| compound | method | distance to the nearest Al atom (at its lowest site) [Å] | height above the clean surface's outermost atom (at its lowest site) [Å] | magnitude of its Hirshfeld spin moment (at its lowest site) [μB] |
|---|---|---|---|---|
| isolated Pd adatom on Al(111) | r²SCAN+rVV10 | 2.38 | 1.68 | 0.00 |